First-principles data

At the r²SCAN level, YPd$_9$Ag$_2$ [P4/mmm] shows a spectral width of the indefinite-permittivity range of 0.00 eV and an absorptive part ε$_2$ of the interband dielectric function averaged from 800 to 2500 nm of 47.
According to r²SCAN, LaAuSi2 [Cmcm] has a spectral width of the indefinite-permittivity range of 0.00 eV and an absorptive part ε$_2$ of the interband dielectric function averaged from 800 to 2500 nm of 39.
At the r²SCAN level, La$_2$IrCu$_3$ [Fmmm] shows a spectral width of the indefinite-permittivity range of 0.00 eV and an absorptive part ε$_2$ of the interband dielectric function averaged from 800 to 2500 nm of 33.
At the r²SCAN level, VNi$_6$Cu$_2$ [P$\bar{6}$2m] shows a spectral width of the indefinite-permittivity range of 0.10 eV and an absorptive part ε$_2$ of the interband dielectric function averaged from 800 to 2500 nm of 63.
According to r²SCAN, Au$_2$SnBi [Pm] has a spectral width of the indefinite-permittivity range of 0.00 eV and an absorptive part ε$_2$ of the interband dielectric function averaged from 800 to 2500 nm of 56.
According to r²SCAN, Hf$_9$In$_2$Ga [P4/mmm] has a spectral width of the indefinite-permittivity range of 0.00 eV and an absorptive part ε$_2$ of the interband dielectric function averaged from 800 to 2500 nm of 49.
According to r²SCAN, La2Pt6AlSi [Pmmn] has a spectral width of the indefinite-permittivity range of 0.00 eV and an absorptive part ε$_2$ of the interband dielectric function averaged from 800 to 2500 nm of 37.
According to r²SCAN, Ta$_2$Nb$_3$Au [P4/mmm] has a spectral width of the indefinite-permittivity range of 0.00 eV and an absorptive part ε$_2$ of the interband dielectric function averaged from 800 to 2500 nm of 55.